We ran scalar-relativistic CCSD(T) on an isolated pair of neutral Ni and La atoms (lowest electronic state found, relative to the separate atoms) (remark: not checked against measurements) and found that its pair interaction energy at an interatomic distance of 0.45 Å is 3119.9 eV, its pair interaction energy at an interatomic distance of 0.5 Å is 2223.7 eV, its pair interaction energy at an interatomic distance of 0.6 Å is 1217.8 eV, its pair interaction energy at an interatomic distance of 0.7 Å is 706.9 eV, its pair interaction energy at an interatomic distance of 0.8 Å is 414.7 eV and its pair interaction energy at an interatomic distance of 0.9 Å is 242.3 eV.
We ran scalar-relativistic r²SCAN on a free pair of neutral yttrium and indium atoms (lowest-lying state found, measured from the free-atom dissociation limit) (remark: not checked against measurements) and found that its pair interaction energy at an interatomic distance of 0.7 Å is 959.2 eV, its pair interaction energy at an interatomic distance of 0.8 Å is 574.7 eV, its pair interaction energy at an interatomic distance of 0.9 Å is 351.9 eV, its pair interaction energy at an interatomic distance of 1 Å is 223.9 eV, its pair interaction energy at an interatomic distance of 1.1 Å is 147.4 eV and its pair interaction energy at an interatomic distance of 1.2 Å is 99.41 eV.